Q: What does mTASK give for tetragonal Ba₂NiP₂ [I4/mmm, tetragonal]?
A: The largest spin moment on one atom is 1.187 μB.

Q: What does HSE give for cubic NaCaP [F-43m, cubic] (remark: doubtful)?
A: The hole mass (harmonic mean over directions) is 2.743 m_e.

Q: What does HSE give for rhombohedral AgSbSeS [R3m, rhombohedral]?
A: The theoretical band gap is 0.5 eV.

Q: What does GGA-PBEsol give for rhombohedral Ga₄B₃N₇ [R3m, rhombohedral]?
A: The formation energy is -0.5 eV/atom.

Task: estimate the rMS-RPBEl result for trigonal CaInAlF₆ [P312, trigonal].
Answer: formation energy -3.1 eV/atom

Q: What does GGA-PBEsol give for monoclinic LiS₈ [Cm, monoclinic]?
A: The formation energy is -0.1 eV/atom.

Task: estimate the WC result for orthorhombic MgCuO₂ [Cmme, orthorhombic] (remark: doubtful: it includes the strain energy of another functional's geometry).
Answer: formation energy -1.8 eV/atom

Q: What does r²SCAN give for La3Au3Al4Ga2 [Cm] (+1.8% shear strain between [001] and [010])?
A: The density of states within about 0.4 eV of the Fermi level is 0.478 states/eV per atom, the energy relative to the unstrained cell is 0.558 meV/atom and the shear stress is 0.460 GPa.

Task: estimate the r2SCAN+SOC result for orthorhombic Ba₃BiAs₄ [Immm, orthorhombic] (remark: doubtful: it includes the strain energy of another functional's geometry).
Answer: formation energy -1.0 eV/atom

Q: What does SevenNet-l3i5 (machine-learned potential) give for monoclinic CdRh₂Se₄ [C2/m, monoclinic] (remark: without LO-TO splitting)?
A: The highest zone-center phonon is 208 cm-1.

Q: What does SG4 give for monoclinic Ta₂Nb₇ [C2/m, monoclinic] (P = 2 GPa)?
A: The volume is 17 Å³/atom.

Task: estimate the r2SCAN+D4 result for orthorhombic BaLaNO [Pca2₁, orthorhombic].
Answer: theoretical band gap 1.4 eV

Task: estimate the r²SCAN result for orthorhombic Sc₆AlGaO₂ [Fmmm, orthorhombic] (-1.5% uniaxial deformation along [010]).
Answer: volume 17 Å³/atom

Task: estimate the DFT-LDA result for monoclinic Ba₂Sc₂O₅ [C2/m, monoclinic].
Answer: theoretical band gap 3.6 eV

Task: estimate the GGA-PBEsol result for tetragonal TiCu₂Al [P4/mmm, tetragonal] (remark: without LO-TO splitting).
Answer: highest zone-center phonon 289 cm-1

Q: What does DFT-LDA give for Ba2Ru3O8 [C2/m] (-2.4% biaxial strain in the (001) plane)?
A: The density of states within about 0.4 eV of the Fermi level is 0.651 states/eV per atom.

Task: estimate the HSE result for tetragonal LaCe₂SnO [P4/mmm, tetragonal].
Answer: density of states within about 0.2 eV of the Fermi level 0.714 states/eV per atom, spin polarisation near the Fermi level 14.02 % and largest spin moment on one atom 1.015 μB

Task: estimate the r²SCAN result for tetragonal Cu₈Ga [I4/mmm, tetragonal] (-1% uniaxial deformation along [001]).
Answer: lattice constant a 7.664 Å, lattice constant c 3.611 Å, density 9.052 g/cm³, mean distance to the nearest neighbour 2.532 Å, shortest distance from Cu to its first shell of neighbours 2.526 Å and longest distance from Cu to its first shell of neighbours 2.578 Å

Task: estimate the r²SCAN result for tetragonal Cd₄ZnSe₅ [I-4, tetragonal] ((001)-plane biaxial strain: -3.6%, cell clamped out of plane).
Answer: hole mass (harmonic mean over directions) 0.250 m_e, energy relative to the unstrained cell 29.45 meV/atom and mean in-plane stress, positive in tension -4.881 GPa

Task: estimate the PET-OMat-S (machine-learned potential) result for rhombohedral Mg₄NiPd₂Ag [R-3m, rhombohedral].
Answer: elastic constant C44 19.90 GPa, Poisson's ratio (Hill average) 0.386, longitudinal speed of sound in a polycrystal 4.264 km/s, transverse speed of sound in a polycrystal 1.835 km/s and elastic Debye temperature 243.8 K

Task: estimate the MACE-MPA-0 (machine-learned potential) result for ScMn2Ge4 [I4/mmm].
Answer: volume 16 Å³/atom

Task: estimate the AM05 result for rhombohedral ScMn₃S₄ [R-3m, rhombohedral].
Answer: density of states within about 0.4 eV of the Fermi level 0.454 states/eV per atom and largest spin moment on one atom 3.950 μB

Q: What does evGW0@PBEsol give for tetragonal HgF [I4/mmm, tetragonal]?
A: The theoretical band gap is 3.4 eV.

Task: estimate the r²SCAN result for Cs2CuH4 [I4/mmm].
Answer: magnetic moment 0.1 μB/atom

Q: What does HSE give for trigonal Co₂Ga₂Se₅ [P-3m1, trigonal] (P = 4.5 GPa)?
A: The magnetic moment is 0.2 μB/atom.

Q: What does PET-OMat-S (machine-learned potential) give for hexagonal YNi₂Ga [P6₃/mmc, hexagonal] (biaxially strained by -4.5% in the (0001) plane)?
A: The volume is 16 Å³/atom.

Task: estimate the MS1 result for monoclinic ThSnSe₃ [P2₁/m, monoclinic].
Answer: volume 28 Å³/atom

Q: What does DFT-LDA give for monoclinic Hg₃SnTe₃S [Cm, monoclinic]?
A: The density of states within about 0.4 eV of the Fermi level is 0.282 states/eV per atom.

Q: What does GGA-PBEsol give for monoclinic BaCuMnTe₃ [P2₁/m, monoclinic] (keeping the BaCuMnSe₃ lattice)?
A: The magnetic moment is 0.3 μB/atom.

Task: estimate the HSE result for orthorhombic NbV₂Si [Ama2, orthorhombic].
Answer: theoretical band gap 0.0 eV

Q: What does r²SCAN give for cubic Rh [Fm-3m, cubic] (+1% uniaxial deformation along [110])?
A: The density is 12.40 g/cm³, the mean distance to the nearest neighbour is 2.685 Å, the shortest distance from Rh to its first shell of neighbours is 2.685 Å, the longest distance from Rh to its first shell of neighbours is 2.714 Å and the mean transverse strain is -0.237 %.
Measurements on unstrained Rh (fcc, Fm-3m) find a density of 12.4 g/cm³ (293 K).

Q: What does PBEsol+DMFT give for rhombohedral CsRhS₂ [R3m, rhombohedral]?
A: The largest lasting moment of a d shell in the paramagnet is 0.020 μB and the largest instantaneous moment of a d shell is 1.169 μB.